When triclinic BaCoRuO5 (P-1) is calculated with r²SCAN+U shifted to the HSE06 gap, the computed absorption edge offset above Eg is 0.50 eV, the direct optical absorption onset E_onset at 10 μm⁻¹ is 2.36 eV, the direct absorption coefficient at 589 nm is 0.00 per μm and the ideal solar cell efficiency η (thickness L = 0.5 μm, direct absorption) is 13.9 %.
When monoclinic Ag5ZnGa6 (C2/m) is calculated with r²SCAN, the real relative permittivity (n² − k²) at 633 nm is -28 and the imaginary part of the relative permittivity at 633 nm is 18.
We ran r²SCAN+U on Cu2Co3MnO8 (P213) and found that its spontaneous magnetization is 0.17 T.
We ran r²SCAN on hexagonal Mg3CoRh2Sn3 (P-62m) and found that its Co 3d PDOS per atom integrated over occupied states is 8.0, its occupied Co 3d band centre relative to EF is -1.77 eV, its Rh 4d PDOS per atom integrated over occupied states is 8.7, its occupied Rh 4d band centre relative to EF is -2.16 eV, its Sn 5s PDOS per atom integrated over occupied states is 1.5 and its occupied Sn 5s band centre relative to EF is -7.74 eV.
When monoclinic Na2Y3AgSe6 (C2/m) is calculated with r²SCAN+rVV10, the computed energy gap is 2.04 eV.
We ran r²SCAN on rhombohedral Tl2CdIn3F12 (R-3m) and found that its ΔEf is -2.45 eV per atom.
We ran r²SCAN+rVV10 on rhombohedral TlTbSe2 (R-3m) and found that its bulk modulus K is 46 GPa.
We ran r²SCAN+rVV10 on monoclinic C8H8Br2O2 (P2_1/c) and found that its average Bader volume of C is 9.8 Å^3, its average Bader volume of H is 6.3 Å^3, its average Bader volume of O is 13.9 Å^3 and its average Bader volume of Br is 34.3 Å^3.
We ran r²SCAN on monoclinic SrYAuS3 (P2_1/m) and found that its electron effective mass is 0.40 m_e.
When triclinic CsPuSiS4 (P-1) is calculated with r²SCAN+rVV10, the average QTAIM charge of Cs is 0.84 e, the average QTAIM charge of Pu is 1.87 e, the average QTAIM charge of Si is 2.70 e and the average QTAIM charge of S is -1.35 e.
When tetragonal Sc2Mg2AuCd3 (P-4m2) is calculated with r²SCAN, the ΔEf is -0.41 eV per atom.
When BaPtBi2 (Cmmm) is calculated with r²SCAN+rVV10, the ΔEf is -0.75 eV per atom.
We ran r²SCAN+rVV10 shifted to the HSE06 gap on tetragonal Cd2PAt (I-42d) and found that its ordinary index no at 589 nm (E ⊥ c) is 2.91 and its refractive index along the c axis at 589 nm is 2.95.
We ran r²SCAN on tetragonal SrPdAuSn2 (P4/nmm) and found that its average QTAIM charge of Sr is 1.43 e, its average QTAIM charge of Pd is -0.99 e, its average QTAIM charge of Au is -0.88 e and its average QTAIM charge of Sn is 0.22 e.
We ran HSE on Rb2LaNdS4 (P2/m) (remark: 4f levels left out) and found that its computed energy gap is 3.28 eV.
We ran r²SCAN on hexagonal CeIr5 (P6/mmm) and found that its volume-normalised absorption cross-section of a small spherical particle in water over 400–700 nm is 12 μm²/μm³ and its volume-normalised absorption cross-section of a small spherical particle in water over 700–1350 nm is 2.2 μm²/μm³.